| formula | space group | theory | result | experimental value |
|---|---|---|---|---|
| BeCO3 | Cc | hybrid DFT (HSE06) | ΔEf -1.9 eV atom⁻¹ | BeCO3 (phase not stated): formation enthalpy = -245 kcal/mol, or -2.12 eV/atom (298.15 K) |
| potassium nickel palladium fluoride (K2NiPdF6) | No. 87 | r2SCAN+U | atomic volume 14 Å³/atom | - |
| 1T-Sc2CCl2 | - | r2SCAN+rVV10 | shear modulus 30 GPa; Young's modulus 74 GPa | - |
| sodium chromium fluoride (Na3CrF6) | No. 163 | r2SCAN+U | mass per unit volume 2.91 g/cc; energy above the convex hull of competing phases 15 meV atom⁻¹ | - |